Within r²SCAN, Ag₂Nb₃AsS₆ (space group Amm2, No. 38) is found to have a Nb–S nearest-neighbor distance of 2.46 Å, an As–S nearest-neighbor distance of 2.52 Å and an Ag–S nearest-neighbor distance of 2.56 Å.
Ba₅Zn₄Al (space group P4/mmm, No. 123) was studied in r²SCAN, where its DOS at the Fermi level equals 0.69 per eV per atom.
monoclinic wolframite ScNbO₄ was studied in r²SCAN, where its Vzz(Sc) equals 2.08 ×10²¹ V/m², its EFG asymmetry parameter η at the Sc site equals 0.84, its absolute value of the nuclear quadrupole coupling constant of scandium equals 11.0 MHz, its frequency of the uppermost Sc NQR line equals 2.19 MHz, its Vzz(Nb) equals 6.89 ×10²¹ V/m² and its EFG asymmetry parameter η at the Nb site equals 0.45.
La₆Mg₂ON (space group Fm-3m, No. 225) was studied in r²SCAN+rVV10, where its intraband plasma frequency equals 4.04 eV, its Fermi velocity vF (rms) equals 4.75 ×10⁵ m/s and its figure of merit ρ0λ equals 14.8 ×10⁻¹⁶ Ω m².